First-principles data

TaInS2 (P-6m2), +1.2% uniaxial strain along [0001] / DFT (r2SCAN) / mean lateral strain ε_lat: -0.010 %
Bi2S3 (R-3c), +1.6% uniaxial strain along [0001] / hybrid DFT (HSE06) / mean lateral strain ε_lat: -0.676 %
3R-MoSe2, -3% uniaxial strain along [11-20] / HSE06+D3 / mean lateral strain ε_lat: 0.659 %
SrCO3 (R3m, rhombohedral), -1.5% uniaxial strain along [0001] / hybrid DFT (HSE06) / mean lateral strain ε_lat: 0.244 %
Au (Fm-3m), -0.75% uniaxial strain along [111] / DFT (r2SCAN) (remark: doubtful: the k-mesh, or the interpolation on it, may be too coarse) / mean lateral strain ε_lat: 0.397 %
ε-InSe, +1% uniaxial strain along [11-20] / r2SCAN+D3(BJ) / mean lateral strain ε_lat: -0.286 %
wurtzite CdS (P63mc), +2% uniaxial strain along [0001] / DFT (r2SCAN) / mean lateral strain ε_lat: -0.647 %
Rh5Ni (P4/mmm), +2% uniaxial strain along [001] / DFT (r2SCAN) / mean lateral strain ε_lat: -0.636 %
RuPd2NiGe2 (P-4m2), +1% uniaxial strain along [001] / DFT (r2SCAN) / mean lateral strain ε_lat: -0.447 %
Zn2SSe (P3m1, trigonal), +0.75% uniaxial strain along [0001] / DFT (r2SCAN) / mean lateral strain ε_lat: -0.167 %
InGaZnO4 (R3m, rhombohedral), -1.5% uniaxial strain along [11-20] / DFT (r2SCAN) / mean lateral strain ε_lat: 0.521 %
GaAlSb2 (P3m1, trigonal), +2% uniaxial strain along [0001] / hybrid DFT (HSE06) / mean lateral strain ε_lat: -0.327 %
YZrIr2Al (I-4m2, tetragonal), +1.2% uniaxial strain along [001] / DFT (r2SCAN) / mean lateral strain ε_lat: -0.483 %
GeSiC (P3m1, trigonal), -3% uniaxial strain along [0001] / DFT (r2SCAN) / mean lateral strain ε_lat: 1.151 %
AlB2-type TaB2 (P6/mmm), -3% uniaxial strain along [11-20] / DFT (r2SCAN) / mean lateral strain ε_lat: 0.760 %
MAX-phase Zr2InN, +1.5% uniaxial strain along [0001] / DFT (r2SCAN) / mean lateral strain ε_lat: -0.422 %
Zn2Mg2SeTe3 (R3m, rhombohedral), -1% uniaxial strain along [11-20] / hybrid DFT (HSE06) / mean lateral strain ε_lat: 0.294 %
TiAl3-type Pd3In (I4/mmm), +2.25% uniaxial strain along [110] / DFT (r2SCAN) / mean lateral strain ε_lat: -0.856 %
CdHgZn2S4 (R3m, rhombohedral), -3% uniaxial strain along [11-20] / hybrid DFT (HSE06) / mean lateral strain ε_lat: 0.939 %
PdNiGe (P4/nmm, tetragonal), +0.5% uniaxial strain along [110] / DFT (r2SCAN) / mean lateral strain ε_lat: -0.138 %
Sr2Fe2OS2Cl2 (I4/mmm, tetragonal), -2% uniaxial strain along [001] / DFT (r2SCAN) / mean lateral strain ε_lat: 0.345 %
Pd4PtAg4 (I4/mmm, tetragonal), +2% uniaxial strain along [001] / DFT (r2SCAN) / mean lateral strain ε_lat: -0.835 %
Ti3In (I4/mmm, tetragonal), -1% uniaxial strain along [001] / DFT (r2SCAN) / mean lateral strain ε_lat: 0.312 %